Calculated properties

## 2H-SiGe, (11-20) slab, 11.9 Å film, hydrogen-capped
MS2 results
electron affinity: 3.19 eV

## CuPt-ordered In₂AsSb (R3m)
DFT-PBEsol results
lattice constant a: 4.462 Å
lattice constant c: 21.87 Å
density: 5.633 g/cm³
mean distance to the nearest neighbour: 2.686 Å
shortest distance between two atoms: 2.636 Å